Calculated properties

crystal & system & theory & remark & result \\
\hline
(0001) surface of β-Si$_3$N$_4$ with NH$_2$ and NH coverages of 6.0 and 6.0 nm⁻² & N atom (in a molecule with no bond to the surface; bonded to 2 C and Si; accepting an H bond from N; one of 2 alike) of intact adsorbed SiH2(NEt2)2, adsorption density 0.67 nm⁻² & r2SCAN on r2SCAN+rVV10 geometries & - & N Bader charge (ground state) -1.56 e; final-state Bader charge of N, including the core-hole charge -1.34 e; adsorbate Bader electron gain in the core-hole state (overstates charge transfer) 0.06; range of initial-state N 1s core-level shifts among like atoms (max − min) 0.06 eV \\
TiN(111) with a complete NH monolayer at the would-be N positions & surface N atom (bonded to H and 3 Ti, and to Ti of the adsorbate; 0.1 Å above the adsorbate-free surface's top heavy atom; one of 2 alike) beside the adsorbed product of the step N-TiCl3* + H → N-TiCl2* + HCl (earlier: TiCl4 binds at N-H and loses Cl as HCl), adsorption density 1.08 nm⁻² & r2SCAN on r2SCAN+rVV10 geometries & an idealized termination; the product may have lower forms & N Bader charge (ground state) -1.59 e; final-state Bader charge of N, including the core-hole charge -1.40 e \\
hydroxylated m-HfO$_2$($\bar{1}$11) with terminal and bridging OH coverages of 2.3 and 2.3 nm⁻² & N atom (in C16H40N4Ta; bonded to H, 2 C and Ta; donating an H bond to O) of reacted Ta(NtBu)(NEt2)3 (turned into C16H40N4Ta (with H from the slab, on O)), adsorption density 0.57 nm⁻² & r2SCAN on r2SCAN+rVV10 geometries & other products may be lower & N Bader charge (ground state) -1.25 e; final-state Bader charge of N, including the core-hole charge -1.24 e; adsorbate Bader electron gain in the core-hole state (overstates charge transfer) 0.12 \\
pristine GaN (10$\bar{1}$0) facet & surface N atom (bonded to 3 Ga, and to Al of the adsorbate; level with the adsorbate-free surface's top heavy atom; one of 2 alike) beside intact adsorbed AlCl3, adsorption density 1.01 nm⁻² & r2SCAN on r2SCAN+rVV10 geometries & at best metastable, as a reacted form is lower & N Bader charge (ground state) -1.72 e; final-state Bader charge of N, including the core-hole charge -1.41 e \\